DFT results

Crystal & System & Method & Remark & Relaxed depth of the Ar that stays (below the host's highest atom, negative above it) [Å] & Distance from the Ar that stays to the nearest Si atom (after relaxing) [Å] & Number of the slab's bonds left broken (between the atoms that remain, after relaxing) & Number of new bonds in the slab (between the atoms that remain, after relaxing) \\
\hline
fully CH3-terminated Si(111) surface & one impact of a neutral 25 eV Ar atom, incident along the normal, on a line that passes 1.03 Å from H 2.3 Å above the top and 1.30 Å from H 2.3 Å above the top, slab at 0 K & r2SCAN molecular dynamics & not checked against measurements; a longer run might end differently; one trajectory, not a mean & 1.5 & 2.53 & 0.00 & 0.00 \\